AlIn3P2Sb2 (Pm), Sn at the In position (site 3 of 3), 1/12 substitution; DFT (LDA) (remark: doubtful: it includes the strain energy of another functional's geometry); energy of substitution 0.95 eV
AlAuLu (P31m), Y at the Lu position, 1/9 substitution; PET-OMAD-S (machine-learned potential); energy of substitution -0.14 eV
TiCoSi (P31m), Rh substituting for Si (next to 6 Co and 3 Ti), 1 in 9; r²SCAN+rVV10+SOC; energy of substitution 2.03 eV
InSc3O2 (Pmmn), Cd at the In position, 1/4 substitution; r²SCAN+D3(BJ); energy of substitution 0.51 eV
Sn3PdSr2 (Fmmm), Li at the Pd position, 1/4 substitution; N12 (remark: doubtful: it includes the strain energy of another functional's geometry); energy of substitution 0.58 eV
Cu2Fe2Zr3P4 (P-3m1), Ta at the Zr position (next to 6 Cu and 6 P), 1/9 substitution; DFT (PBEsol); energy of substitution 2.12 eV
CaSi2O5 (P-1), Sn at the Si position (site 5 of 5), 1/8 substitution; DFT (r2SCAN); energy of substitution 5.44 eV
Ni6ScSi6 (P-31m), Co at the Ni position, 1/18 substitution; DFT (r2SCAN); energy of substitution 0.20 eV
ZnNi2Se4 (I41/amd), Al substituting for Zn, 1 in 4; DFT (r2SCAN); energy of substitution -0.46 eV
ZnLaC (C2/m), Mg at the Zn position, 1/8 substitution; DFT (PBEsol); energy of substitution 0.64 eV
Zn3Ni2Sr (P6/mmm), Pt at the Ni position, 1/12 substitution; mBEEF (remark: doubtful: it includes the strain energy of another functional's geometry); energy of substitution -1.26 eV
AgCdAlTe3 (Cm), Co substituting for Al, 1 in 6; DFT (r2SCAN); energy of substitution 1.69 eV
ilmenite-type zinc metagermanate, Re at the Zn position, 1/8 substitution; hybrid DFT (HSE06) (remark: doubtful: it includes the strain energy of another functional's geometry); energy of substitution 5.10 eV
Ta2GaC MAX phase (P63/mmc), Re substituting for Ta, 1 in 16; hybrid DFT (HSE06); energy of substitution 1.87 eV
Ga7N3P4 (Cm), Si at the Ga position (site 4 of 7), 1/21 substitution; DFT (r2SCAN); energy of substitution -0.06 eV
tristrontium silicate (Sr3SiO5) (P4/ncc), Bi at the Sr position (6-fold site), 1/12 substitution; DFT (PBEsol); energy of substitution 5.51 eV
Ti2MgO4 (R3m), N at the O position (site 4 of 4), 1/16 substitution; hybrid DFT (HSE06) (remark: doubtful: the cells may differ in a second way, such as a distortion that only some of them made, so their differences needn't come from the stated change); energy of substitution 2.00 eV
Al7P6As (Imm2), Sn at the Al position (site 1 of 4), 1/14 substitution; DFT (PBEsol); energy of substitution 1.83 eV
BaZn2Sb2 (I4/mmm), Si substituting for Sb, 1 in 10; DFT (PBEsol); energy of substitution 0.70 eV
Co6TiSi6 (P-31m), Ga at the Si position (site 1 of 3), 1/18 substitution; DFT (PBEsol); energy of substitution 1.00 eV
pyrite-type GeN2 (Pa-3), O substituting for N, 1 in 16; DFT (r2SCAN); energy of substitution -0.84 eV
AlW3 (Pm-3n), Zn at the Al position, 1/8 substitution; DFT (PBEsol); energy of substitution 0.89 eV
Ti6RuCo3Cu2 (P4mm), Ag substituting for Ru, 1 in 4; PET-OMat-S (machine-learned potential); energy of substitution 2.20 eV
D019 SnTi3 (P63/mmc), Cu at the Sn position, 1/6 substitution; DFT (r2SCAN); energy of substitution 1.53 eV
Sn2La6NO (Fm-3m), As at the N position, 1/4 substitution; DFT (r2SCAN) (remark: doubtful); energy of substitution 2.31 eV
AuRh2La5 (Fmmm), Ag at the Rh position, 1/8 substitution; SevenNet-0 (machine-learned potential) (remark: doubtful: it relaxed to a cell whose proportions differ from the given one's by over 8%); energy of substitution 1.28 eV
pyrochlore gadolinium stannate, Si at the O position (next to 4 Gd), 1/28 substitution; DFT (PBEsol); energy of substitution 12.49 eV
Y3CuO6 (P-1), Sc substituting for Y (6-fold site), 1 in 9; MACE-MPA-0 (machine-learned potential); energy of substitution 0.21 eV
HfS3 (P21/m), Lu substituting for Hf, 1 in 8; PET-OMat-S+D3(BJ) (machine-learned potential); energy of substitution 0.11 eV
AgMgCl3 (P-31m), Cu at the Mg position, 1/6 substitution; DFT (PBEsol); energy of substitution 4.38 eV
Ag2BaSiSe2Te2 (C2), Bi at the Se position, 1/8 substitution; r²SCAN+SOC (remark: doubtful: it includes the strain energy of another functional's geometry); energy of substitution 2.12 eV
ZrHf3S7Se (P3m1), Te at the S position (site 1 of 7), 1/28 substitution; HSE06+D3(BJ); energy of substitution 1.45 eV